MgZn2O3 (space group P-3m1), (11-20) surface, 7.5 Å film by PBEsol → electron affinity χ 4.36 eV
indium antimonide (InSb) (space group Cmcm) by LDA → DOS near E_F (about ±0.4 eV) 0.421 states/eV per atom
CdZnSSe (space group P-4m2), Te substituting for S, 1 in 8 by HSE06 (remark: doubtful: it includes the strain energy of another functional's geometry) → substitutional energy 0.69 eV
LiNbO3-type zinc metastannate, In substitutional on Zn, 1 of 8 replaced by SCAN → calculated maximum gap around the Fermi energy 1.543 eV, calculated gap between the highest occupied and lowest unoccupied levels 0.000 eV; vs measured: undoped ZnSnO3 (R3c): band gap 3.4 eV
Hf3AlP (space group Cmcm) by r2SCAN → atomic volume 19.7 Å^3/atom
IrPTe(001) surface (space group Pbca), 12.2 Å thick layer by LDA → electron affinity χ 4.47 eV
NbAlC(110) surface (space group P4/nmm), 4.4 Å thick layer by HSE06 (remark: doubtful: it includes the strain energy of another functional's geometry) → E_surf 1.36 J m-2
Mg4ScSe5 (space group I4/mmm) by PET-OMat-S (machine-learned potential) → elastic tensor component C44 33.33 GPa, Voigt-Reuss-Hill Poisson ratio ν_VRH 0.246, polycrystalline P-wave velocity 5.185 km/s, polycrystalline transverse sound velocity 3.011 km/s, Debye temperature (elastic) 360.8 K
Ba5As2 (space group P-1), neutral missing Ba atom (4-fold site), in the arsenic-rich limit, using a cell of 28 atoms by vdW-DF3-opt2 (remark: doubtful: it includes the strain energy of another functional's geometry) → defect formation enthalpy ΔH_f 0.20 eV
lonsdaleite silicon, Li at a substitutional site, 1 of 48 replaced by PBEsol (remark: doubtful: the moment doesn't fit the electron count, so bands are partly filled on this k-mesh) → net μ_spin per cell 1.25 μB, largest atomic spin magnetic moment 0.107 μB
Pt4Cu (space group R-3m) by PBEsol → min. optical phonon freq. at Γ (imag. as negative) 40.12 1/cm
SrCuBi (space group P-6m2) by TM → calculated electronic band gap 0.00 eV
Sc2ZrNiCu2Al3 (space group Amm2), neutral Zr on the Cu site, 36-atom supercell, referenced to the pure elements by HSE06 (remark: doubtful: it includes the strain energy of another functional's geometry) → defect formation enthalpy ΔH_f 2.90 eV
HfPt6Cu (space group P4/mmm), neutral Cu on the Pt site (next to 4 Hf and 8 Pt), 32-atom supercell, referenced to the pure elements by PET-MAD-S 1.6 (machine-learned potential) → defect formation enthalpy ΔH_f 0.52 eV
Nb6MoCr (space group I4/mmm), (100) surface, 6.8 Å film by optPBE-vdW → DOS near E_F (about ±0.2 eV) 1.200 states/eV per atom, spin polarization near the Fermi level -1.34 %, largest atomic spin magnetic moment 1.451 μB
VCr5 (space group Cmmm) by PBEsol → atomic volume 11.4 Å^3/atom
La4Ge3 (space group I-43d), neutral missing La atom, in the germanium-rich limit, using a cell of 28 atoms by r2SCAN → defect formation enthalpy ΔH_f 2.00 eV
TaPt2, (001)-oriented film, thickness: approx. 10 Å by HSE06 → WF 5.02 eV
RhCo6Pt (space group P4/mmm), neutral missing Rh atom, 32-atom simulation cell by r2SCAN → avg. 1NN radial relaxation around the defect (+ outward, − inward) -0.059 angstrom, maximum host-atom displacement Δr_max 0.062 angstrom
LaIrZn (space group Imma) by r²SCAN+SOC (remark: doubtful: it relaxed to a cell whose proportions differ from the given one's by over 8%) → calculated electronic band gap 0.00 eV
LaZnGa3 (space group I4mm) by PBEsol → DOS near E_F (about ±0.4 eV) 0.270 states/eV per atom
Y2CI2, Sc substitutional on Y in a sheet, 1 of 14 replaced by HISS → calculated maximum gap around the Fermi energy 1.530 eV, calculated gap between the highest occupied and lowest unoccupied levels 1.530 eV
AgMnBr3 (space group C2/m) by MACE-MPA-0 (machine-learned potential) → modulus of rigidity (Hill average) 5.81 GPa, modulus of elasticity (Hill average) 15.16 GPa, Voigt-Reuss-Hill Poisson ratio ν_VRH 0.305, polycrystalline P-wave velocity 2.143 km/s, polycrystalline transverse sound velocity 1.134 km/s, Debye temperature (elastic) 122.0 K
WIr, (110)-oriented film, thickness: approx. 8 Å by PBEsol → DOS near E_F (about ±0.2 eV) 0.866 states/eV per atom